Simulation summary

HfTiN2 in R-3m, neutral Hf vacancy by r2SCAN meta-GGA => energy to create a vacancy of the most electropositive constituent 1.92 eV, vacancy-induced change in total magnetic moment 0.00 μB